At the SevenNet-0+D3(BJ) (machine-learned potential) level, Zr substituting for Hf (site 2 of 2) in Hf2GeSiO8 [C2] (1 in 4) shows a substitution energy E_sub of 0.68 eV.
According to GGA-PBEsol, Bi at the Mg position (Bi_Mg) (site 3 of 3) in Mg2 O3 Zn1 [P-3m1] (on 1 of 16 sublattice sites) has a substitution energy E_sub of 7.63 eV.
At the PBE+D3(BJ) level, Li at the Zn position (Li_Zn) (site 2 of 3) in 6H-ZnS [P63mc] (on 1 of 18 sublattice sites) (remark: doubtful: it includes the strain energy of another functional's geometry) shows a substitution energy E_sub of 0.42 eV.
At the PBE+D3(BJ) level, Se at the I position (Se_I) in I1 S1 Sb1 [Pnma] (on 1 of 8 sublattice sites) shows a substitution energy E_sub of 1.69 eV.